Simulation summary

According to r2SCAN, Mg4P6N12Te (space group I-43m) has an optical dielectric constant of 3.88, an ε_ionic of 3.89, a refractive index n of 1.97, a birefringence of 0.000, a R (below E_g) of 0.107 and an optical polarizability of 34.8 Å³ per formula unit.

According to r²SCAN+U and HSE06, In2V2O7 (space group Cm) has an optical dielectric constant of 5.41, an ε_ionic of 21.6, a refractive index n of 2.33, a birefringence of 0.495, a R (below E_g) of 0.159 and an optical polarizability of 20.8 Å³ per formula unit.

According to r2SCAN, Cs2Al2As2O7 (space group Imm2) has an optical dielectric constant of 2.79, an ε_ionic of 3.88, a refractive index n of 1.67, a birefringence of 0.048, a R (below E_g) of 0.063 and an optical polarizability of 21.9 Å³ per formula unit.

At the HSE06 level, La2GeRuO8 (space group C2) shows an optical dielectric constant of 4.70, a refractive index n of 2.17, a birefringence of 0.137, a R (below E_g) of 0.136 and an optical polarizability of 21.2 Å³ per formula unit.

According to r²SCAN and HSE06, beta-YF3-type GdF3 has an optical dielectric constant of 2.57, an ε_ionic of 8.23, a refractive index n of 1.60, a birefringence of 0.036, a R (below E_g) of 0.054 and an optical polarizability of 4.12 Å³ per formula unit. Measurements on it find a refractive index of 1.567 (at 589 nm, least principal value).

According to r²SCAN and r²SCAN+rVV10, Ba3SnTeS4 (space group Cmcm) has an optical dielectric constant of 5.19, an ε_ionic of 11.9, a refractive index n of 2.28, a birefringence of 0.023, a R (below E_g) of 0.152 and an optical polarizability of 39.0 Å³ per formula unit.

According to r2SCAN, K2Al2Si3O10 (space group Fdd2) has an optical dielectric constant of 2.29, an ε_ionic of 7.16, a refractive index n of 1.51, a birefringence of 0.015, a R (below E_g) of 0.042 and an optical polarizability of 17.9 Å³ per formula unit.

At the HSE06 level, Ag2CoGaF7 (space group Imma) shows an optical dielectric constant of 2.46, a refractive index n of 1.57, a birefringence of 0.010, a R (below E_g) of 0.049 and an optical polarizability of 11.4 Å³ per formula unit.

According to r2SCAN, Lu2Ti2O7 (space group P21) has an optical dielectric constant of 5.05, an ε_ionic of 23.5, a refractive index n of 2.25, a birefringence of 0.083, a R (below E_g) of 0.148 and an optical polarizability of 17.1 Å³ per formula unit.

According to HSE06, DySI (space group Pmmn) has an optical dielectric constant of 4.42, a refractive index n of 2.10, a birefringence of 0.203, a R (below E_g) of 0.126 and an optical polarizability of 12.9 Å³ per formula unit.

At the r2SCAN level, LiMgAlH6 (space group P321) shows an optical dielectric constant of 3.75, an ε_ionic of 5.75, a refractive index n of 1.94, a birefringence of 0.035, a R (below E_g) of 0.102 and an optical polarizability of 9.05 Å³ per formula unit.

According to HSE06, Ag2SiO3 (space group P2_12_12_1) has an optical dielectric constant of 3.88, a refractive index n of 1.97, a birefringence of 0.016, a R (below E_g) of 0.107 and an optical polarizability of 9.42 Å³ per formula unit.

At the HSE06 level, benitoite-type KCaP3O9 shows an optical dielectric constant of 2.25, a refractive index n of 1.50, a birefringence of 0.001, a R (below E_g) of 0.040 and an optical polarizability of 14.7 Å³ per formula unit.

According to r²SCAN+U+rVV10 and HSE06, CoMnO4 (space group Pmc2_1) has an optical dielectric constant of 7.40, an ε_ionic of 5.68, a refractive index n of 2.72, a birefringence of 1.315, a R (below E_g) of 0.214 and an optical polarizability of 9.92 Å³ per formula unit.

At the HSE06 level, BaY2PdO5 (space group P4/mbm) shows an optical dielectric constant of 4.63, a refractive index n of 2.15, a birefringence of 0.104, a R (below E_g) of 0.134 and an optical polarizability of 16.3 Å³ per formula unit.

According to HSE06, KLiO (space group Cmce) has an optical dielectric constant of 2.73, a refractive index n of 1.65, a birefringence of 0.093, a R (below E_g) of 0.060 and an optical polarizability of 3.80 Å³ per formula unit.